Computed values

Within TASK, an O vacancy near the interface of amorphous Al2O3 on amorphous InGaZn4O7 (3.8 Å into the amorphous InGaZn4O7 from interface 2, at a site bonded to 1 Ga + 1 In + 1 Zn) (remark: one site in one model; a metastable level in HSE06; the glass itself may hold the carrier; the same calculation in HSE06 missed its lab check) is found to have a trap energy ET − EV for the +1/0 transition, with respect to the a-InGaZn4O7 valence band of 0.70 eV.